v2-sregTM gives Sc4InBiO (space group P21/m) a DOS within ~0.4 eV of EF of 0.788 states/eV per atom.
HSE12 predicts that a Ga-on-Zn substitution (12-fold site) in Zr3Zn3N (space group Fd-3m) (1 in 12) has a DOS within ~0.4 eV of EF of 0.449 states/eV per atom.
DFT (PBEsol) predicts that a neutral O interstitial defect in AgIn2 (space group Fm-3m) (24-atom cell) has a DOS within ~0.4 eV of EF of 0.346 states/eV per atom.
rev-vdW-DF2 predicts that a W-on-vanadium substitution (next to 3 Ge and 7 Si) in ordered VMoGe1.5Si2.5 (space group Amm2) (1 in 6) has a DOS within ~0.4 eV of EF of 0.338 states/eV per atom.
r2SCAN meta-GGA gives Al substituting for Ge in Fe2CoGe (space group F-43m) (1 in 8) a DOS within ~0.4 eV of EF of 0.647 states/eV per atom, a degree of spin polarisation around EF of -37.38 %, a cell spin magnetic moment of 47.03 μB and a highest spin magnetic moment among all atomic sites of 2.863 μB.
r2SCAN meta-GGA gives YMn4Si2 (space group Cmmm) a DOS within ~0.4 eV of EF of 0.620 states/eV per atom.
r2SCAN+SOC predicts that a Mo-on-Mn substitution (site 1 of 2) in WMn2 (space group P63/mmc) (1 in 24) has a DOS within ~0.4 eV of EF of 1.188 states/eV per atom.
HISS predicts that LaRh6Si3Sb (space group P-6m2) has a DOS within ~0.4 eV of EF of 0.279 states/eV per atom.
DFT (PBEsol) predicts that a Li-on-Ti substitution in B11 TiAu (space group P4/nmm) (1 in 16) has a DOS within ~0.4 eV of EF of 0.706 states/eV per atom.
DFT (PBEsol) predicts that Sc6TaO12 (space group R-3) has a DOS within ~0.4 eV of EF of 0.582 states/eV per atom, a G_Hill of 68.21 GPa, an isotropic Young's modulus in the Voigt–Reuss–Hill (VRH) scheme of 180.3 GPa, a C11 of 252.6 GPa, a C12 of 135.4 GPa and a C13 of 109.1 GPa.
PBEsol+D3(BJ) gives P2Te3 (space group C2/m) a DOS within ~0.4 eV of EF of 0.211 states/eV per atom.
DFT (PBEsol) gives FeAu4Zn3 (space group P4/mmm) a DOS within ~0.4 eV of EF of 0.455 states/eV per atom, a degree of spin polarisation around EF of -37.73 % and a highest spin magnetic moment among all atomic sites of 2.854 μB.
DFT-LDA gives anti-CdI2-type ditantalum carbide a DOS within ~0.4 eV of EF of 0.291 states/eV per atom.
HSE06 hybrid DFT predicts that CoPt7 (space group Fm-3m) has a DOS within ~0.4 eV of EF of 0.577 states/eV per atom, a degree of spin polarisation around EF of -26.24 % and a highest spin magnetic moment among all atomic sites of 2.526 μB.
HSE06 hybrid DFT predicts that a Sb-on-Sn substitution in CuSn2 (space group Fm-3m) (1 in 16) (remark: doubtful) has a DOS within ~0.4 eV of EF of 0.427 states/eV per atom.
mBEEF predicts that Nb4GeSe8 (space group P-1) has a DOS within ~0.4 eV of EF of 0.494 states/eV per atom.